Relaxed structures from a DFT study of interstitial H in amorphous In-Sb oxide (In:Sb = 5:1)

They can include metastable forms and reference structures, such as a clean host or a free molecule. Learned potentials proposed many of the starting structures, and made any amorphous part.

A periodic cell (HIn50O100Sb10, charge +1), relaxed in r2SCAN:
161
Lattice="12.7472 0 0 0 12.7472 0 0 0 12.7472" pbc="T T T"
O 10.238 1.307 0.032
O 1.091 10.215 0.029
O 3.358 7.71 0.14
Sb 0.177 5.345 0.216
O 9.582 7.13 0.334
In 2.998 2.537 0.443
O 1.053 3.505 0.532
O 5.741 11.511 0.584
O 2.902 0.207 0.717
O 5.45 1.847 1.038
In 7.612 7.47 0.983
O 8.653 4.01 1.092
O 1.34 6.531 1.286
In 1.872 8.773 1.336
In 0.979 12.049 1.342
O 7.787 0.267 1.554
In 9.104 1.992 1.639
In 4.305 5.772 1.632
O 11.589 5.317 1.659
O 5.621 7.325 1.653
O 11.662 8.729 1.742
O 3.94 9.815 1.73
O 11.54 12.05 1.966
O 11.512 2.267 2.127
O 5.966 4.369 2.086
O 7.409 9.191 2.088
In 4.333 11.889 2.115
O 3.536 3.245 2.298
In 7.858 11.121 2.288
In 10.622 7.042 2.523
O 1.054 10.449 2.722
Sb 5.308 2.57 2.931
O 8.508 6.644 2.867
In 5.54 9.017 3.005
O 0.875 0.554 3.13
In 7.936 4.63 3.101
In 11.418 10.231 3.193
O 7.278 2.53 3.335
O 0.972 4.283 3.29
O 4.398 0.828 3.412
In 1.153 6.34 3.401
O 2.206 8.244 3.42
O 6.006 11.136 3.44
Sb 11.625 0.759 3.453
O 9.644 1.099 3.5
In 11.75 3.952 3.472
O 3.404 5.825 3.476
O 9.468 11.042 3.475
O 3.384 11.199 4.025
O 9.813 4.314 4.089
O 11.981 6.522 4.103
O 10.17 8.522 4.178
In 2.722 3.883 4.267
Sb 1.872 9.942 4.454
In 2.413 0.468 4.592
O 4.747 3.281 4.697
O 5.248 8.153 4.82
O 11.479 12.038 4.755
O 11.875 2.118 4.85
In 8.444 7.425 4.913
O 12.73 9.552 4.941
In 8.224 1.456 4.997
O 7.423 5.458 5.122
In 3.58 7.038 5.244
In 5.287 12.006 5.203
O 7.718 9.34 5.294
O 2.068 2.315 5.42
O 1.915 5.697 5.53
In 9.246 10.701 5.468
O 6.335 0.995 5.561
In 11.506 7.922 5.688
O 1.603 11.492 5.738
O 2.611 8.852 5.904
In 9.962 4.502 6.17
O 3.787 0.34 6.289
O 12.128 4.496 6.294
O 9.938 6.656 6.41
O 9.137 2.582 6.494
In 12.439 11.365 6.472
O 8.651 12.447 6.459
In 4.884 2.179 6.629
In 0.319 2.463 6.605
In 6.136 8.975 6.557
O 4.775 5.874 6.729
O 10.672 9.859 6.758
Sb 6.745 5.448 6.949
O 5.844 10.993 6.96
O 7.389 7.303 7.051
O 0.163 7.351 7.103
O 6.358 3.596 7.216
Sb 0.834 5.528 7.179
O 0.827 0.619 7.589
In 10.014 0.974 7.564
O 1.612 3.846 7.711
In 1.683 8.721 7.811
O 8.481 4.937 7.877
O 4.688 8.339 7.913
In 2.593 12.34 7.872
O 2.471 6.709 7.952
O 11.264 12.101 8.068
O 11.488 2.327 8.2
In 7.19 12.164 8.217
O 0.122 10.134 8.265
O 6.028 1.238 8.401
O 3.756 2.689 8.496
In 9.206 6.95 8.501
O 2.773 10.358 8.483
Sb 4.305 6.508 8.606
In 7.642 3.05 8.85
Sb 10.924 10.192 8.794
O 6.125 5.847 8.932
O 10.852 8.238 8.883
O 8.48 1.048 8.956
O 12.706 5.356 8.957
O 9.12 10.706 9.145
In 4.602 10.03 9.324
O 3.899 0.033 9.426
In 12.599 0.715 9.525
O 6.463 10.745 9.625
Sb 4.797 1.775 9.834
In 2.053 3.663 9.8
In 11.301 3.864 9.753
O 3.512 5.282 9.948
O 8.198 8.087 9.92
In 12.146 7.047 9.992
O 1.315 8.184 10.019
O 10.278 5.832 10.101
O 1.399 12.174 10.193
O 9.275 3.323 10.347
O 4.543 7.641 10.314
O 0.252 2.617 10.435
O 6.084 3.155 10.415
O 10.87 0.155 10.517
In 6.621 7.075 10.672
O 11.659 10.044 10.724
In 1.077 10.191 10.652
In 8.06 10.144 10.904
In 9.136 1.259 10.95
O 3.166 2.253 11.101
In 2.618 6.926 11.154
O 3.638 10.36 11.222
O 5.2 0.621 11.421
O 1.328 5.325 11.374
In 3.145 12.439 11.393
O 7.899 12.27 11.528
H 4.17 4.745 11.689
O 11.46 4.237 12.019
In 9.499 5.176 12.078
O 7.306 5.696 12.107
O 12.209 7.087 12.072
O 6.705 8.749 12.057
O 7.629 2.024 12.343
In 10.956 12.018 12.428
O 0.109 0.301 12.511
In 10.941 8.732 12.532
In 6.519 3.765 12.647
O 4.366 4.485 12.617
In 4.795 9.318 12.636
O 9.621 10.352 12.552
Sb 6.622 0.391 12.723
In 12.186 2.256 12.733

A periodic cell (HIn50O100Sb10, charge +1), relaxed in HSE06:
161
Lattice="12.7472 0 0 0 12.7472 0 0 0 12.7472" pbc="T T T"
O 10.221 1.319 0.028
In 12.17 2.273 -0.001
O 1.109 10.228 0.043
O 3.332 7.799 0.077
Sb 0.171 5.369 0.209
O 9.551 7.128 0.318
In 2.976 2.55 0.451
O 1.04 3.525 0.525
O 5.692 11.546 0.575
O 2.882 0.224 0.702
In 7.608 7.482 0.994
O 5.489 1.837 1.069
O 8.65 3.978 1.1
O 1.311 6.567 1.272
In 1.91 8.79 1.332
In 0.959 12.052 1.346
O 7.799 0.229 1.521
In 9.089 1.962 1.64
O 11.598 5.331 1.655
In 4.395 5.691 1.725
O 5.618 7.304 1.651
O 11.569 8.756 1.743
O 3.962 9.818 1.731
O 7.355 9.224 2.041
O 11.518 12.051 1.991
O 11.516 2.256 2.129
O 6.009 4.334 2.13
In 4.315 11.893 2.118
O 3.569 3.249 2.293
In 7.834 11.13 2.353
In 10.631 7.04 2.541
O 1.051 10.447 2.711
Sb 5.324 2.545 2.947
O 8.515 6.635 2.865
In 5.522 9.007 2.999
O 0.866 0.542 3.13
In 7.976 4.61 3.111
In 11.386 10.237 3.208
O 0.983 4.296 3.292
O 4.399 0.822 3.41
O 7.28 2.507 3.363
In 11.77 3.935 3.45
In 1.171 6.344 3.378
O 2.196 8.256 3.409
O 5.982 11.132 3.448
Sb 11.626 0.759 3.458
O 9.648 1.103 3.501
O 3.404 5.823 3.498
O 9.438 11.023 3.529
O 3.352 11.21 4.017
O 9.85 4.337 4.091
O 12.016 6.544 4.091
O 10.172 8.491 4.191
In 2.718 3.873 4.275
Sb 1.85 9.946 4.439
In 2.392 0.461 4.6
O 4.732 3.246 4.697
O 11.898 2.124 4.833
O 5.208 8.165 4.809
O 11.481 12.053 4.757
In 8.469 7.391 4.926
O 12.712 9.56 4.918
In 8.237 1.444 5.017
O 7.434 5.446 5.13
In 5.272 12.026 5.193
In 3.563 7.04 5.269
O 7.728 9.295 5.283
O 2.037 2.307 5.403
O 1.925 5.679 5.544
In 9.212 10.681 5.516
O 6.346 0.987 5.579
In 11.521 7.908 5.681
O 1.58 11.49 5.725
O 2.572 8.851 5.885
In 9.983 4.487 6.17
O 3.781 0.348 6.287
O 12.137 4.492 6.319
O 9.951 6.636 6.411
O 9.188 2.561 6.477
In 6.138 8.963 6.527
In 12.423 11.354 6.461
O 8.652 12.441 6.48
In 0.316 2.457 6.619
In 4.906 2.176 6.651
O 4.795 5.869 6.729
O 10.67 9.854 6.754
O 5.882 10.986 6.894
Sb 6.758 5.441 6.952
O 7.388 7.288 7.046
O 0.185 7.343 7.082
O 6.388 3.591 7.22
Sb 0.84 5.526 7.181
O 0.847 0.627 7.623
In 10.01 0.958 7.604
O 1.599 3.85 7.728
In 1.688 8.733 7.809
O 8.485 4.933 7.872
O 2.489 6.722 7.937
O 4.702 8.322 7.879
In 2.603 12.333 7.866
O 11.271 12.084 8.068
O 11.49 2.313 8.208
O 0.122 10.122 8.229
In 7.139 12.185 8.189
O 5.986 1.227 8.422
O 3.798 2.763 8.498
In 9.213 6.935 8.499
O 2.821 10.361 8.452
Sb 4.316 6.508 8.59
Sb 10.94 10.167 8.78
O 8.447 1.054 8.949
In 7.643 3.067 8.874
O 6.122 5.846 8.926
O 10.86 8.217 8.852
O 12.713 5.372 8.956
O 9.152 10.677 9.142
In 4.611 9.941 9.338
O 3.806 0.143 9.452
In 12.615 0.711 9.542
O 6.458 10.725 9.568
Sb 4.777 1.821 9.848
In 2.056 3.694 9.806
In 11.314 3.857 9.754
O 3.504 5.326 9.945
O 8.198 8.063 9.911
In 12.142 7.051 9.987
O 1.316 8.198 10.012
O 10.282 5.814 10.094
O 1.378 12.142 10.249
O 9.29 3.302 10.334
O 4.566 7.66 10.274
O 0.259 2.625 10.43
O 6.1 3.158 10.416
O 10.872 0.176 10.521
In 6.63 7.061 10.672
O 11.662 9.994 10.686
In 1.043 10.177 10.69
In 9.122 1.249 10.942
In 8.054 10.145 10.863
O 3.192 2.361 11.116
In 2.622 6.947 11.137
O 3.688 10.375 11.209
O 5.182 0.659 11.425
O 1.328 5.357 11.385
In 3.16 12.415 11.396
O 7.862 12.267 11.507
H 4.207 4.771 11.751
O 11.461 4.25 12.026
O 6.699 8.742 12.039
In 9.507 5.189 12.071
O 7.321 5.673 12.092
O 12.17 7.088 12.058
O 7.62 2.006 12.333
In 10.931 12.046 12.436
O 0.066 0.315 12.548
In 10.904 8.724 12.531
O 9.639 10.366 12.489
In 4.809 9.339 12.635
Sb 6.608 0.387 12.715
In 6.55 3.753 12.654
O 4.424 4.5 12.662

A periodic cell (HIn50O100Sb10, charge +1), relaxed in r2SCAN:
161
Lattice="12.7472 0 0 0 12.7472 0 0 0 12.7472" pbc="T T T"
O 10.262 1.401 0.015
O 1.209 10.216 0.101
Sb 0.124 5.479 0.2
In 3.032 2.825 0.328
O 9.531 7.149 0.306
O 3.554 7.67 0.293
O 1.073 3.655 0.475
O 5.825 11.57 0.592
O 2.93 0.137 0.735
O 5.397 1.907 0.957
In 7.612 7.508 0.989
O 8.78 4.118 1.157
O 1.33 6.634 1.275
In 1.001 12.068 1.305
In 2.01 8.779 1.366
O 7.779 0.39 1.568
In 9.108 2.1 1.605
O 11.602 5.399 1.681
In 4.402 5.796 1.735
O 11.522 8.822 1.724
O 4.021 9.83 1.733
O 5.789 7.25 1.928
O 11.537 12.101 1.895
O 6 4.352 2.043
O 7.432 9.27 2.023
O 11.57 2.34 2.115
In 4.354 11.907 2.091
In 7.833 11.206 2.209
O 3.518 3.228 2.306
In 10.598 7.111 2.508
O 1.026 10.491 2.753
Sb 5.312 2.587 2.889
O 8.552 6.711 2.916
O 0.877 0.598 3.07
In 7.951 4.683 3.096
In 5.628 9.05 3.055
In 11.385 10.312 3.157
O 7.274 2.567 3.337
O 0.955 4.331 3.293
O 4.448 0.842 3.385
Sb 11.646 0.809 3.4
O 9.679 1.169 3.439
In 1.136 6.388 3.379
O 9.418 11.131 3.435
O 6.012 11.171 3.438
In 11.732 4.013 3.477
O 3.399 5.852 3.503
O 2.219 8.296 3.466
O 3.357 11.253 4.039
O 9.81 4.35 4.125
O 11.965 6.646 4.071
In 2.717 3.916 4.254
O 10.136 8.668 4.28
In 2.441 0.522 4.502
Sb 1.857 10.014 4.476
O 4.748 3.288 4.669
O 11.49 12.048 4.651
In 8.266 1.449 4.941
O 11.841 2.115 4.859
O 5.162 8.297 4.887
In 8.448 7.449 4.957
O 12.726 9.599 4.965
O 7.403 5.511 5.121
In 3.526 7.133 5.229
In 5.295 11.981 5.216
O 7.633 9.353 5.271
O 2.015 2.323 5.357
In 9.212 10.651 5.404
O 6.404 0.94 5.544
O 1.876 5.798 5.473
In 11.501 7.961 5.695
O 1.525 11.67 5.777
O 2.584 8.957 5.938
O 3.81 0.387 6.224
In 9.969 4.506 6.207
O 12.132 4.588 6.176
O 9.958 6.685 6.442
In 12.333 11.266 6.377
O 8.752 12.444 6.437
In 4.984 2.168 6.54
O 9.075 2.603 6.478
In 0.291 2.548 6.554
In 6.118 8.983 6.63
O 4.801 6.024 6.71
O 10.631 9.915 6.814
Sb 6.746 5.496 6.955
O 5.85 11.022 7.023
Sb 0.807 5.608 7.105
O 7.412 7.341 7.081
O 0.169 7.434 7.095
O 6.348 3.64 7.195
In 10.097 1.054 7.517
O 1.674 3.941 7.52
In 2.549 12.434 7.772
O 8.486 4.973 7.877
O 2.518 6.807 7.858
In 1.693 8.803 7.875
O 11.449 12.272 8.024
O 1.173 1.207 8.086
O 11.443 2.559 8.069
O 4.805 8.455 8.173
O 0.127 10.222 8.228
In 7.364 12.188 8.168
O 2.825 10.479 8.316
O 6.13 1.225 8.352
O 3.845 2.569 8.397
In 9.307 6.99 8.537
Sb 4.304 6.599 8.591
In 7.697 3.073 8.772
O 8.576 1.11 8.929
O 12.742 5.383 8.88
O 6.085 5.82 8.911
Sb 10.994 10.234 8.856
O 10.933 8.291 9.001
In 4.646 10.465 9.2
O 9.195 10.786 9.157
In 1.987 2.961 9.352
H 2.337 5.422 9.396
O 3.952 12.719 9.363
O 3.227 5.104 9.637
O 6.566 10.883 9.63
In 12.6 0.598 9.693
In 11.318 3.931 9.739
Sb 4.892 1.7 9.772
O 8.224 8.138 9.9
O 1.365 8.249 9.948
In 12.347 7.06 10.04
O 10.346 5.869 10.096
O 1.441 12.1 10.247
O 9.273 3.395 10.338
O 0.181 2.589 10.446
O 6.067 3.156 10.351
O 10.796 0.13 10.513
O 4.526 7.266 10.453
In 6.66 7.089 10.63
In 1.174 10.121 10.764
O 11.712 10.166 10.787
In 8.08 10.21 10.907
In 9.14 1.355 10.953
O 3.171 2.124 11.03
O 3.699 10.415 11.156
O 1.206 5.581 11.331
O 5.259 0.586 11.366
In 3.153 12.503 11.415
In 3.094 6.26 11.614
O 7.951 12.382 11.559
O 11.466 4.3 12.023
O 6.693 8.751 12.03
In 9.477 5.181 12.065
O 7.286 5.684 12.069
O 12.1 7.178 12.105
O 7.614 2.165 12.356
In 10.925 12.082 12.449
O 0.114 0.36 12.472
In 6.33 3.836 12.512
In 10.849 8.781 12.495
O 9.561 10.41 12.535
O 4.201 4.684 12.646
In 4.81 9.392 12.584
Sb 6.644 0.489 12.723
In 12.227 2.337 12.742

A periodic cell (HIn50O100Sb10, charge +1), relaxed in HSE06:
161
Lattice="12.7472 0 0 0 12.7472 0 0 0 12.7472" pbc="T T T"
O 10.255 1.418 0
O 1.192 10.174 0.111
Sb 0.111 5.51 0.195
In 3.008 2.959 0.289
O 9.507 7.143 0.276
O 3.56 7.664 0.304
O 1.043 3.685 0.473
O 5.83 11.599 0.623
O 2.918 0.007 0.743
O 5.451 1.914 0.972
In 7.64 7.558 1.008
O 8.758 4.093 1.155
O 1.278 6.674 1.289
In 0.984 12.038 1.313
In 2.032 8.775 1.378
O 7.817 0.381 1.54
In 9.118 2.089 1.599
O 11.595 5.414 1.673
O 11.432 8.838 1.739
O 4.051 9.809 1.741
In 4.441 5.818 1.752
O 5.82 7.265 1.919
O 11.507 12.093 1.917
O 7.414 9.312 2.019
O 11.576 2.32 2.099
O 5.997 4.35 2.058
In 4.342 11.89 2.098
O 3.519 3.203 2.279
In 7.806 11.239 2.276
In 10.611 7.106 2.546
O 1.016 10.47 2.754
Sb 5.308 2.579 2.882
O 8.564 6.71 2.921
O 0.864 0.571 3.07
In 7.963 4.677 3.092
In 5.634 9.05 3.066
In 11.346 10.315 3.181
O 0.951 4.35 3.299
O 4.454 0.837 3.376
Sb 11.647 0.804 3.396
O 9.684 1.187 3.439
O 7.256 2.569 3.352
In 11.738 3.986 3.435
In 1.142 6.393 3.383
O 3.397 5.852 3.493
O 2.215 8.301 3.473
O 9.388 11.129 3.493
O 5.995 11.169 3.463
O 3.331 11.257 4.036
O 9.838 4.38 4.104
O 11.991 6.675 4.08
In 2.712 3.904 4.229
O 10.138 8.653 4.302
In 2.426 0.52 4.498
Sb 1.841 10.017 4.474
O 4.725 3.264 4.654
O 11.49 12.065 4.652
O 11.868 2.129 4.823
In 8.268 1.458 4.94
O 5.144 8.297 4.883
In 8.462 7.433 4.971
O 12.716 9.614 4.964
O 7.417 5.5 5.131
In 3.515 7.132 5.231
In 5.285 12.009 5.213
O 1.993 2.324 5.335
O 7.638 9.323 5.279
In 9.183 10.641 5.45
O 1.895 5.779 5.49
O 6.416 0.945 5.563
In 11.511 7.963 5.706
O 1.519 11.669 5.772
O 2.562 8.957 5.929
O 3.806 0.408 6.217
In 9.978 4.511 6.181
O 12.138 4.591 6.212
O 9.136 2.596 6.433
O 9.962 6.677 6.441
In 12.327 11.279 6.37
In 4.997 2.175 6.549
In 0.285 2.554 6.547
O 8.742 12.444 6.457
In 6.11 8.977 6.617
O 4.818 6.038 6.716
O 10.631 9.922 6.808
Sb 6.751 5.497 6.957
O 5.859 11.02 6.979
Sb 0.819 5.604 7.114
O 7.408 7.332 7.073
O 0.193 7.423 7.077
O 6.353 3.644 7.209
In 10.084 1.056 7.539
O 1.659 3.933 7.543
In 2.574 12.434 7.762
O 8.482 4.964 7.866
O 2.536 6.818 7.867
In 1.698 8.815 7.873
O 11.442 12.271 8.019
O 1.18 1.183 8.087
O 11.459 2.538 8.074
In 7.324 12.216 8.137
O 4.821 8.46 8.172
O 0.12 10.22 8.194
O 2.847 10.489 8.306
O 6.094 1.219 8.367
O 3.841 2.563 8.416
In 9.304 6.975 8.535
Sb 4.321 6.611 8.589
In 7.676 3.106 8.82
Sb 11.003 10.209 8.836
O 8.545 1.138 8.917
O 0.013 5.396 8.89
O 6.091 5.832 8.903
O 10.936 8.271 8.951
O 9.224 10.769 9.15
In 4.648 10.446 9.22
In 1.977 2.914 9.341
H 2.375 5.413 9.371
O 3.925 12.734 9.395
O 3.266 5.136 9.634
O 6.576 10.879 9.582
In 12.599 0.573 9.683
In 11.328 3.929 9.728
Sb 4.877 1.7 9.793
O 8.222 8.12 9.891
O 1.343 8.274 9.931
In 12.338 7.072 10.022
O 10.347 5.853 10.076
O 9.288 3.384 10.332
O 1.426 12.085 10.303
O 0.179 2.569 10.441
O 6.056 3.145 10.359
O 4.552 7.276 10.446
O 10.803 0.143 10.524
In 6.676 7.076 10.641
O 11.707 10.128 10.739
In 1.129 10.113 10.788
In 9.134 1.344 10.938
In 8.089 10.217 10.87
O 3.169 2.155 11.052
O 3.752 10.404 11.17
O 5.248 0.601 11.385
O 1.233 5.614 11.368
In 3.164 12.471 11.436
O 7.932 12.379 11.544
In 3.12 6.283 11.601
O 11.471 4.317 12.019
O 7.302 5.642 12.032
O 6.705 8.747 12.027
In 9.479 5.183 12.051
O 12.073 7.177 12.079
O 7.612 2.147 12.328
O 0.082 0.356 12.518
In 6.364 3.822 12.541
In 10.831 8.772 12.504
O 9.588 10.414 12.476
In 10.903 12.107 12.464
In 4.83 9.373 12.6
Sb 6.65 0.487 12.724
In 12.223 2.341 12.728
O 4.221 4.728 12.66

A periodic cell (HIn50O100Sb10, charge -1), relaxed in r2SCAN:
161
Lattice="12.7472 0 0 0 12.7472 0 0 0 12.7472" pbc="T T T"
O 10.218 1.294 0.032
In 12.173 2.26 0.002
O 4.169 4.522 0.018
O 3.357 7.858 0.086
O 1.034 10.225 0.054
Sb 0.239 5.372 0.191
In 3.019 2.678 0.441
O 9.611 7.202 0.387
O 1.044 3.514 0.542
O 5.731 11.543 0.557
O 2.876 0.215 0.728
In 7.601 7.445 0.997
O 5.372 1.735 1.11
O 8.963 4.023 1.278
O 1.408 6.523 1.284
In 1.877 8.761 1.298
In 0.965 12.061 1.33
O 7.793 0.275 1.542
O 11.639 5.355 1.63
In 9.108 1.985 1.657
O 11.678 8.754 1.726
O 3.943 9.848 1.725
In 4.426 5.615 1.82
O 5.65 7.239 1.756
O 11.545 12.071 1.964
O 11.539 2.262 2.131
O 6.062 4.263 2.081
O 7.387 9.192 2.054
In 4.322 11.918 2.099
In 7.853 11.117 2.253
O 3.554 3.192 2.393
In 10.627 7.072 2.5
O 1.04 10.466 2.72
O 8.528 6.635 2.884
Sb 5.337 2.514 2.974
In 5.518 9.017 2.976
O 0.88 0.553 3.136
In 8.001 4.598 3.113
In 11.423 10.249 3.176
O 0.972 4.272 3.298
O 7.302 2.479 3.377
In 11.738 3.969 3.45
In 1.157 6.335 3.391
O 2.186 8.249 3.397
O 9.463 11.041 3.445
O 6.01 11.149 3.408
O 4.412 0.788 3.483
Sb 11.636 0.759 3.455
O 9.662 1.1 3.522
O 3.414 5.812 3.567
O 3.382 11.179 4.026
O 11.973 6.526 4.082
O 9.834 4.29 4.166
O 10.167 8.529 4.171
In 2.718 3.878 4.312
Sb 1.849 9.945 4.437
In 2.414 0.448 4.596
O 4.768 3.27 4.723
O 5.176 8.214 4.802
O 11.461 12.037 4.758
O 11.876 2.119 4.85
In 8.453 7.414 4.923
O 12.696 9.56 4.924
In 8.253 1.442 5.038
O 7.432 5.444 5.13
O 7.711 9.346 5.214
In 5.296 12.019 5.175
In 3.537 7.075 5.301
O 2.064 2.291 5.421
In 9.242 10.697 5.445
O 1.842 5.714 5.498
O 6.35 0.996 5.585
In 11.497 7.925 5.679
O 1.577 11.5 5.712
O 2.508 8.85 5.905
In 9.942 4.516 6.226
O 3.792 0.322 6.293
O 12.091 4.5 6.322
O 9.939 6.676 6.447
O 8.681 12.451 6.445
In 6.15 9 6.503
In 12.42 11.371 6.469
In 4.883 2.177 6.626
In 0.307 2.458 6.596
O 9.081 2.593 6.591
O 4.754 5.871 6.679
O 10.616 9.834 6.781
O 5.908 11.017 6.914
Sb 6.721 5.484 6.954
O 7.393 7.335 7.002
O 6.34 3.624 7.213
Sb 0.816 5.533 7.167
O 0.076 7.331 7.15
O 0.819 0.607 7.577
In 10 0.959 7.624
O 1.62 3.843 7.634
O 2.447 6.728 7.816
O 4.642 8.362 7.754
In 1.623 8.73 7.844
O 8.46 4.975 7.89
In 2.595 12.34 7.875
O 11.244 12.097 8.076
O 11.493 2.323 8.178
O 0.079 10.158 8.203
In 7.149 12.151 8.242
O 6.016 1.258 8.4
O 3.721 2.668 8.444
O 2.778 10.368 8.445
Sb 4.252 6.575 8.539
In 9.223 6.945 8.573
In 7.667 3.017 8.757
Sb 10.916 10.2 8.814
O 6.088 5.932 8.871
O 8.438 0.985 8.972
O 0.044 5.302 8.99
O 10.83 8.265 9.037
O 9.1 10.698 9.18
In 4.547 9.899 9.347
O 3.875 0.077 9.43
In 12.61 0.715 9.519
O 6.398 10.712 9.629
In 2.018 3.692 9.744
In 11.293 3.861 9.743
O 3.539 5.208 9.737
Sb 4.763 1.81 9.81
O 1.257 8.241 9.919
In 12.276 7.038 9.994
O 8.116 8.029 9.954
O 10.345 5.816 10.114
O 9.273 3.278 10.24
O 4.392 7.765 10.151
O 1.382 12.159 10.185
O 0.259 2.622 10.407
O 6.065 3.196 10.353
O 10.838 0.263 10.476
In 6.558 7.009 10.748
In 1.163 10.149 10.692
O 11.676 10.186 10.752
In 8.006 10.13 10.911
In 9.079 1.307 10.979
O 3.143 2.277 11.079
O 3.577 10.451 11.215
O 5.19 0.698 11.418
O 1.434 5.355 11.381
In 3.106 12.53 11.39
In 3.307 6.29 11.542
O 7.851 12.34 11.525
H 5.311 6.173 11.743
O 11.51 4.231 12.005
O 12.193 7.067 12.082
O 6.674 8.779 12.073
In 9.616 5.2 12.23
O 7.531 5.609 12.185
In 10.968 12.009 12.317
O 7.558 2.16 12.423
In 6.302 3.882 12.437
O 0.096 0.313 12.485
In 10.969 8.768 12.508
O 9.6 10.368 12.523
In 4.769 9.422 12.597
Sb 6.591 0.461 12.744

A periodic cell (HIn50O100Sb10, charge -1), relaxed in HSE06:
161
Lattice="12.7472 0 0 0 12.7472 0 0 0 12.7472" pbc="T T T"
O 10.201 1.28 0.018
In 12.15 2.252 0.022
O 4.203 4.575 0.042
O 3.405 7.83 0.117
O 1.048 10.181 0.064
Sb 0.216 5.395 0.192
In 2.997 2.799 0.412
O 9.591 7.188 0.378
O 1.01 3.535 0.542
O 5.704 11.571 0.559
O 2.853 0.115 0.729
In 7.625 7.48 1.011
O 5.397 1.736 1.118
O 8.964 3.986 1.299
O 1.341 6.572 1.289
In 1.936 8.762 1.311
In 0.933 12.034 1.335
O 7.796 0.265 1.526
O 11.618 5.364 1.622
In 9.115 1.955 1.66
O 11.571 8.781 1.743
O 3.981 9.827 1.733
In 4.488 5.642 1.845
O 5.703 7.251 1.78
O 7.375 9.248 2.012
O 11.532 12.065 2.018
O 11.535 2.242 2.131
O 6.064 4.251 2.108
In 4.298 11.908 2.095
In 7.842 11.153 2.325
O 3.551 3.159 2.373
In 10.625 7.071 2.531
O 1.046 10.44 2.713
O 8.534 6.63 2.891
Sb 5.334 2.504 2.967
In 5.546 9.028 2.99
O 0.87 0.532 3.137
In 8.014 4.583 3.121
In 11.388 10.255 3.205
O 0.959 4.293 3.293
O 7.282 2.47 3.405
In 11.736 3.945 3.429
In 1.157 6.343 3.387
O 2.187 8.251 3.408
O 5.998 11.152 3.424
Sb 11.638 0.749 3.466
O 4.427 0.778 3.475
O 9.664 1.11 3.534
O 3.411 5.804 3.548
O 9.437 11.036 3.516
O 3.359 11.186 4.018
O 11.991 6.555 4.081
O 9.855 4.314 4.17
O 10.159 8.51 4.202
In 2.706 3.865 4.28
Sb 1.837 9.948 4.433
In 2.404 0.445 4.586
O 4.739 3.241 4.709
O 11.893 2.13 4.828
O 5.147 8.224 4.795
O 11.46 12.06 4.783
In 8.466 7.391 4.946
O 12.686 9.57 4.915
In 8.261 1.441 5.058
O 7.434 5.438 5.138
O 7.707 9.314 5.213
In 5.284 12.048 5.163
In 3.524 7.074 5.29
O 2.033 2.287 5.383
O 1.85 5.711 5.492
In 9.207 10.679 5.504
O 6.366 0.99 5.623
In 11.504 7.92 5.685
O 1.566 11.501 5.699
O 2.49 8.851 5.895
In 9.955 4.505 6.227
O 3.786 0.339 6.284
O 12.095 4.505 6.346
O 9.947 6.664 6.462
In 6.136 8.992 6.485
In 12.417 11.361 6.46
O 8.68 12.447 6.475
In 4.893 2.184 6.633
In 0.306 2.455 6.592
O 9.115 2.578 6.589
O 4.766 5.889 6.676
O 10.609 9.822 6.79
O 5.921 11.014 6.859
Sb 6.724 5.487 6.954
O 7.381 7.327 6.989
O 0.093 7.324 7.136
O 6.347 3.63 7.213
Sb 0.826 5.534 7.158
O 0.852 0.62 7.604
O 1.621 3.847 7.613
In 9.999 0.945 7.678
O 2.46 6.736 7.803
O 4.658 8.361 7.761
In 1.636 8.738 7.844
O 8.453 4.975 7.879
In 2.615 12.338 7.863
O 11.26 12.082 8.069
O 11.504 2.315 8.169
O 0.081 10.141 8.165
In 7.101 12.18 8.2
O 5.973 1.255 8.414
O 2.808 10.377 8.432
O 3.737 2.702 8.452
Sb 4.256 6.579 8.53
In 9.248 6.925 8.578
In 7.662 3.029 8.76
Sb 10.938 10.189 8.803
O 6.078 5.93 8.861
O 8.397 0.99 8.966
O 0.085 5.305 8.991
O 10.845 8.261 9.045
O 9.139 10.684 9.185
In 4.554 9.867 9.356
O 3.809 0.138 9.459
In 12.647 0.72 9.522
O 6.403 10.708 9.574
In 2.026 3.705 9.711
In 11.309 3.848 9.737
O 3.519 5.236 9.734
Sb 4.743 1.832 9.825
O 8.118 8.001 9.931
O 1.245 8.26 9.91
In 12.285 7.029 9.982
O 10.37 5.789 10.088
O 4.387 7.753 10.139
O 9.284 3.256 10.204
O 1.375 12.14 10.254
O 10.841 0.334 10.436
O 0.283 2.636 10.385
O 6.064 3.193 10.351
In 6.581 6.986 10.744
In 1.139 10.141 10.717
O 11.689 10.22 10.717
In 8.002 10.129 10.866
In 9.053 1.313 10.973
O 3.165 2.362 11.094
O 3.631 10.425 11.219
O 5.177 0.717 11.421
O 1.44 5.382 11.423
In 3.137 12.48 11.414
In 3.314 6.306 11.537
O 7.831 12.344 11.523
H 5.343 6.181 11.742
O 11.504 4.226 12.012
O 6.689 8.778 12.048
O 12.155 7.066 12.062
O 7.553 5.569 12.169
In 10.952 12.005 12.224
In 9.625 5.19 12.255
O 7.542 2.151 12.409
In 6.314 3.876 12.424
O 9.623 10.362 12.442
O 0.04 0.299 12.516
In 10.944 8.753 12.521
In 4.802 9.409 12.612
Sb 6.58 0.461 12.745
